Simulation summary

We ran DFT (r2SCAN) on phosphorus at a Σ7 (0001) twist boundary in hexagonal close-packed ruthenium (0.75 solutes per nm² of boundary) (remark: this method missed its lab check) and found that its most negative segregation energy among the sites, from the most stable site in bulk Ru (negative = attractive) is -1.13 eV.